Calculated properties

r2SCAN meta-GGA run on 8H-SiC (P63mc), at 300 K finished: frequency at 50% cumulative lattice thermal conductivity = 173 cm^-1, frequency at 90% cumulative lattice thermal conductivity = 363 cm^-1
r2SCAN meta-GGA run on Bi6SeO12 (R-3), at 300 K finished: frequency at 50% cumulative lattice thermal conductivity = 39 cm^-1, frequency at 90% cumulative lattice thermal conductivity = 179 cm^-1